Calculated properties

DFT-PBEsol run on monoclinic In₃GaAl₂As₂Sb₄ in #5 finished: density of states within about 0.4 eV of the Fermi level = 0.382 states/eV per atom
DFT-r2SCAN run on CSi2 in Imma finished: density of states within about 0.2 eV of the Fermi level = 0.269 states/eV per atom
PET-OMAD-S (machine-learned potential) run on rhombohedral Ti₂CO in #166, neutral interstitial N atom, 28-site supercell, all Δμ = 0 relative to the elemental phases finished: formation energy = 2.0 eV
DFT-PBEsol run on triclinic Ti₆CN₅ in #2 finished: density of states within about 0.4 eV of the Fermi level = 0.378 states/eV per atom
DFT-r2SCAN run on monoclinic SnSiO₄ in #4 finished: lattice constant a = 5.321 Å, lattice constant b = 4.244 Å, lattice constant c = 7.739 Å
DFT-r2SCAN run on MoW3Pt6Au6 in I4mm finished: density of states within about 0.4 eV of the Fermi level = 1.378 states/eV per atom
DFT-PBEsol run on monoclinic Mg₂Hf₂ZrTiO₁₀ in #8 finished: volume = 13 Å³/atom
DFT-PBEsol run on gamma-HMnO₂, F dopant on an O site (3-fold site), 1 out of 16 (remark: doubtful: the moment doesn't fit the electron count, so bands are partly filled on this k-mesh) finished: calculated widest gap near the Fermi level = 0.325 eV, calculated gap between filled and empty levels = 0.000 eV
vdW-DF-cx run on monoclinic TiSnS₄ in #10 finished: calculated band gap = 0.0 eV
DFT-PBE run on trigonal BaSr₂Ti₂SnO₉ in #156 finished: lattice constant a = 5.686 Å, lattice constant c = 6.981 Å
DFT (LDA) run on rhombohedral InB₂N₃ in #167, 2D sheet, 1L nanosheet finished: electron affinity = 2.3 eV
DFT-HSE06 run on PbO, 2D sheet finished: calculated widest gap near the Fermi level = 3.385 eV, calculated gap between filled and empty levels = 3.385 eV